Computed values

Q: What does r2SCAN give for ZrFeCoSn [No. 216]?
A: The ε″ (interband, 3 eV) is 18 and the ε″ (interband, 5 eV) is 11.

Q: What does r2SCAN give for Zr3NbZn2 [No. 123]?
A: The spectral position of the reflectivity minimum is 560 nm and the reflectance at the local minimum of the reflection spectrum is 50 %.

Q: What does r2SCAN give for YMgRhIn3 [No. 51]?
A: The n(Y 4d) per atom summed over filled states is 2.0, the centroid of the occupied Y 4d PDOS (EF = 0) is -2.13 eV, the n(Rh 4d) per atom summed over filled states is 8.6, the centroid of the occupied Rh 4d PDOS (EF = 0) is -2.33 eV, the n(In 5s) per atom summed over filled states is 1.1 and the centroid of the occupied In 5s PDOS (EF = 0) is -5.93 eV.

Task: estimate the r2SCAN result for ZrPd5Ge [No. 123].
Answer: Fermi-level DOS projected onto Zr 4d orbitals (per eV per Zr atom) 0.27, Fermi-level DOS projected onto Pd 4d orbitals (per eV per Pd atom) 0.13, Fermi-level DOS projected onto Ge 4s orbitals (per eV per Ge atom) 0.11 and Fermi-level DOS projected onto Ge 4p orbitals (per eV per Ge atom) 0.38

Task: estimate the r2SCAN+U result for Ca2BiMnO6 [No. 11].
Answer: average atomic basin volume of calcium from Bader analysis 11.6 Å3, average atomic basin volume of bismuth from Bader analysis 12.2 Å3, average atomic basin volume of manganese from Bader analysis 8.3 Å3 and average atomic basin volume of oxygen from Bader analysis 13.5 Å3

Task: estimate the r2SCAN+rVV10 result for CsGdCl4 [P-1].
Answer: E_above_hull 13 meV/atom, crystal binding energy relative to isolated atoms 4.33 eV atom⁻¹ and D_calc 3.97 g/cm³

Task: estimate the r2SCAN result for skutterudite PrRu4P12.
Answer: average volume per atom 16 A^3/atom

Task: estimate the r2SCAN result for Pd4Zn3In2 [C2/m].
Answer: compression modulus 134 GPa